{"formula": "SrAl2PbO6 (strontium aluminum lead oxide)", "sg": "P4/mmm", "xc": "DFT-PBE", "N(E) within ~0.2 eV of E_F [states/eV per atom]": 0.534}
{"formula": "Sr2ZrNbO6 (strontium zirconium niobium oxide)", "sg": "P4/mmm", "xc": "DFT-PBEsol", "N(E) within ~0.2 eV of E_F [states/eV per atom]": 0.229}